DFT results

tetragonal ordered Ga0.5Al0.5Se (I4/mcm, No. 140), +1.5% isotropic strain within the (001) plane
functional: PET-MAD-S 1.6 (machine-learned potential)
E_strained − E_unstrained: 1.874 meV per atom
direction-averaged in-plane stress σip (positive for tension): 0.810 GPa

tetragonal TiCuAl2 (P4/mmm, No. 123), cell parameters taken from TiPtAl2
functional: DFT (r2SCAN)
average nearest-neighbor distance ⟨dNN⟩: 2.673 Å
mean Cu-site bond distance (CN = 12): 2.709 Å

rhombohedral Mo2Sb3 (R-3c, No. 167)
functional: OFR2
near-Fermi-level density of states (DOS, window half-width ≈ 0.2 eV): 0.986 states/eV per atom

monoclinic ordered Ba0.5Sr0.5O2 (C2/m, No. 12)
functional: PBEsol+D3(BJ)
mean atomic volume: 15.0 Å³/atom

Pb4HgS4Te (I4/m)
functional: mBEEF
remark: doubtful: it includes the strain energy of another functional's geometry
heat of formation: -0.38 eV per atom

monoclinic Zr5TaRu8Ga2 (P2/m, No. 10)
functional: TASK
near-Fermi-level density of states (DOS, window half-width ≈ 0.4 eV): 0.259 states/eV per atom

tetragonal dihafnium nitride (I41/amd, No. 141), cell parameters taken from Ti2N
functional: vdW-DF-cx
calculated bandgap: 0.00 eV

BiSb3SeTe5, sheet, +1% uniaxial strain in its plane, at right angles to a shortest lattice vector
functional: DFT (LDA)
remark: doubtful
E_vac − E_CBM: 4.72 eV

PdNi2 (P-3m1), +1.5% biaxial strain in the (0001) plane, other dimensions held
functional: MEAM (force field)
E_strained − E_unstrained: 7.367 meV per atom
direction-averaged in-plane stress σip (positive for tension): 6.016 GPa

orthorhombic Mn3FeZn2Al2 (Fmmm, No. 69)
functional: AM05
near-Fermi-level density of states (DOS, window half-width ≈ 0.2 eV): 0.598 states/eV per atom
DOS spin polarization near EF: -39.92 %
largest atomic spin magnetic moment: 2.537 Bohr magnetons

tetragonal La3Fe2N6 (I4/mmm, No. 139), cell parameters taken from La3V2N6
functional: DFT (r2SCAN)
near-Fermi-level density of states (DOS, window half-width ≈ 0.4 eV): 0.337 states/eV per atom
DOS spin polarization near EF: 15.82 %
largest atomic spin magnetic moment: 2.687 Bohr magnetons

AgI3 (R-3m), at 6 GPa
functional: SCAN
calculated bandgap: 0.00 eV

AlBNP (C2/m)
functional: hybrid DFT (HSE06)
calculated smallest valence-to-conduction band gap at the same k-point: 2.318 eV
harmonic mean of the directional hole effective masses: 0.684 m₀

CaRuCuSi2 (I-4m2), -1.5% biaxial strain in the (001) plane
functional: optB88-vdW
calculated bandgap: 0.00 eV

tetragonal CaZnSiGeN4 (I-4, No. 82), +2% isotropic strain within the (001) plane
functional: hybrid DFT (HSE06)
mean atomic volume: 11.9 Å³/atom

tetragonal ordered ZnS0.5Se0.5 (I41/amd, No. 141)
functional: DFT (r2SCAN)
mean atomic volume: 17.5 Å³/atom

rhombohedral ScTi3Co8 (R3m, No. 160)
functional: DFT-PBEsol
heat of formation: -0.35 eV per atom

CuSnSb2 (I-42d), -0.75% biaxial strain in the (001) plane
functional: DFT (r2SCAN)
cell length a: 6.147 Å
cell length c: 12.46 Å
theoretical density: 6.007 g/cm³
average nearest-neighbor distance ⟨dNN⟩: 2.603 Å
shortest center-to-vertex distance in the Sb coordination polyhedron: 2.522 Å
maximum first-shell bond length around antimony: 2.522 Å

cubic TlSrF3 (Pm-3m, No. 221), cell parameters taken from TlYbF3
functional: DD-PBE0
strong-absorption onset (α = 10 μm⁻¹): 7.281 eV
R at 589 nm: 6.084 %
index of refraction at 589 nm: 1.655
extinction coefficient k at 589 nm: 0.000
index of refraction at 193 nm: 1.913
extinction coefficient k at 193 nm: 0.000

triclinic ordered Sr0.5Ca0.5Mg2Al2N4 (P1, No. 1)
functional: DFT-PBEsol
mean atomic volume: 12.1 Å³/atom

monoclinic Mg3CdPbSeTe4 (Cm, No. 8)
functional: DFT (r2SCAN)
polycrystalline transverse sound velocity: 0.966 km/s
elastic-constant Debye temperature TD: 100.0 K

tetragonal CaAl2ZrO6 (P4/mmm, No. 123)
functional: DFT-PBEsol
theoretical density: 4.773 g/cm³
average nearest-neighbor distance ⟨dNN⟩: 1.971 Å
cell length a: 3.647 Å
cell length c: 7.358 Å
mean Ca-site bond distance (CN = 12): 2.692 Å

C6N12O16 (P21/c)
functional: HSE06+D3
shortest center-to-vertex distance in the N coordination polyhedron: 1.201 Å
maximum first-shell bond length around nitrogen: 1.404 Å

hexagonal UNiSb (P63/mmc, No. 194)
functional: DFT (r2SCAN)
remark: doubtful: this method may have relaxed the cell to another structure than the given one
mean atomic volume: 19.3 Å³/atom

orthorhombic SrCuNiP2 (F222, No. 22), atomic ordering with F222 symmetry
functional: DFT-PBEsol
mean atomic volume: 15.4 Å³/atom

tetragonal Ni5GaP (P4/mmm, No. 123)
functional: HSE12s+SOC
mean atomic volume: 11.1 Å³/atom

rhombohedral NbSn3S7Se (R3m, No. 160)
functional: hybrid DFT (HSE06)
remark: doubtful: it includes the strain energy of another functional's geometry
heat of formation: -0.50 eV per atom

Fr2PdF5 (P4/mmm), -0.5% biaxial strain in the (001) plane
functional: DFT (r2SCAN)
cell length a: 6.513 Å
cell length c: 4.334 Å
theoretical density: 5.848 g/cm³
average nearest-neighbor distance ⟨dNN⟩: 2.295 Å
shortest center-to-vertex distance in the Pd coordination polyhedron: 1.966 Å
maximum first-shell bond length around palladium: 2.167 Å

Y4Ir7Pb6 (Im-3m), -0.5% uniaxial strain along [001]
functional: DFT-PBEsol
near-Fermi-level density of states (DOS, window half-width ≈ 0.4 eV): 0.408 states/eV per atom
E_strained − E_unstrained: 0.305 meV per atom
uniaxial stress (tension positive): -0.986 GPa

orthorhombic dinitrogen oxide (Pnma, No. 62)
functional: r2SCAN+D3(BJ)
remark: doubtful
harmonic mean of the directional hole effective masses: 7.173 m₀

cubic chromium(III) hydride (Pm-3m, No. 221)
functional: DFT (r2SCAN)
near-Fermi-level density of states (DOS, window half-width ≈ 0.2 eV): 0.166 states/eV per atom
average electron speed at the Fermi level: 4.784 10⁵ m/s
DOS spin polarization near EF: -42.37 %
arithmetic mean of the Voigt and Reuss shear moduli: 124.4 GPa
polycrystalline Young's modulus (Hill): 288.9 GPa
elastic stiffness constant C11: 344.9 GPa

GaAlBSb3 (Cc), P1 order with 71% unlike pairs
functional: LMBJ
harmonic mean of the directional hole effective masses: 0.203 m₀